| compound | system | method | Pd partial atomic charge (IAO) [e] | mean intrinsic atomic orbital charge per pyrazole ligand [e] | IAO group charge averaged over the water ligands [e] | intrinsic atomic orbital (IAO) charge of the most positive hydrogen [e] |
|---|---|---|---|---|---|---|
| [Pd(C$_3$H$_4$N$_2$)$_2$(H$_2$O)$_2$]²⁺ in aqueous solution | square planar, singlet, ligand bound by 2 ring N, protonated at ring N ×2; ligand, in any protonation state: pyrazole | ωB97M-V/SMD//B3LYP-D4 with no outer waters | 0.98 | 0.32 | 0.19 | 0.453 |